Simulation summary

Crystal & Space group & Case & measured & Functional & Result \\
\hline
Ti$_{2}$VN$_{3}$ & C2/m & H interstitial ($\mathrm{H_{i}}$) & - & r2SCAN meta-GGA & binding energy of a single interstitial H atom -2.27 eV; effective volume of one added hydrogen atom 4.1 Å3; ΔM$_{tot}$ of the cell on adding one H atom 0.02 Bohr magnetons \\
Cd$_{23}$PtSe$_{24}$ & C2/m & - & - & HSE06 hybrid DFT & volumetric mass density 6.83 g cm⁻³; E$_{hull}$ (compound itself excluded from the hull) 154 meV atom⁻¹ \\
Nb$_{2}$O$_{3}$(CO$_{3}$)$_{2}$ & C2/m & - & - & HSE06 hybrid DFT & calculated band gap 3.70 eV \\
La$_{4}$Sb$_{5}$ & P$\bar{4}$3m & ISPIN = 1 & - & r2SCAN meta-GGA & average volume per atom 35.1 Å³ per atom \\
Cu2Mg10Zn13Te24 & Pm & - & - & r2SCAN meta-GGA & average volume per atom 29.8 Å³ per atom \\
AlNbO$_{3}$(001) surface & P2$_{1}$ & - & - & r2SCAN meta-GGA & E$_{vac}$ − E$_{VBM}$ 7.49 eV \\
Sr$_{4}$YBiSe$_{4}$ & I4/m & - & - & HSE06 hybrid DFT & calculated E$_{g}$ (direct) 1.73 eV; calculated E$_{g}$ (with SOC) 1.17 eV \\
PdGe$_{11}$O$_{24}$ & C2 & start: r²SCAN & - & GW (G0W0@r2SCAN) & calculated band gap 4.14 eV \\
AgCuZnSiS$_{4}$(103) surface & I$\bar{4}$ & - & - & r2SCAN+rVV10 & surface energy σ 0.65 J/m^2 \\
Cd$_{2}$SiTe$_{4}$ & I$\bar{4}$ & missing Te atom (VTe) & - & the study of a defect in DD-RSH-CAM (with r2SCAN+rVV10's lattice and size correction) & E$_{C}$ − E$_{D}$ (DD-RSH-CAM) 1.56 eV; E$_{A}$ − E$_{VBM}$ of the defect (DD-RSH-CAM) 1.58 eV; energy distance from the anion vacancy's deepest charge transition level to the closer band edge with the DD-RSH-CAM hybrid functional 0.54 eV \\
SrO & P4/mnc & - & SrO (NaCl type, Fm-3m): smallest direct gap 5.79 eV (single crystal, 2 K, direct gap at X point) & HSE06 hybrid DFT & calculated E$_{g}$ (direct) 3.96 eV \\
Zr3Te4 & P63/m & (11-20) surface, slab: large & - & r2SCAN meta-GGA & r²SCAN ΔE$_{ads}$(F) -2.82 eV \\
NaLi2In3Rh4F24 & R-3 & - & - & r2SCAN meta-GGA & incompressibility 39 GPa \\
TbLu$_{3}$Br$_{6}$ & C2/m & - & - & r2SCAN+rVV10 & volumetric mass density 6.57 g cm⁻³; E$_{hull}$ (compound itself excluded from the hull) 20 meV atom⁻¹ \\
Pd$_{2}$Au$_{10}$Sn$_{3}$(23$\bar{1}$) surface & Cm & slab: large & - & RPBE & H adsorption energy (RPBE) 0.05 eV; O adsorption energy (RPBE) 1.56 eV; RPBE adsorption energy difference E$_{ads}$(H) − E$_{ads}$(O) -1.51 eV \\
Ba$_{2}$CuNbO$_{6}$(221) surface & Fm$\bar{3}$m & - & - & r2SCAN meta-GGA & surface energy σ 1.15 J/m^2 \\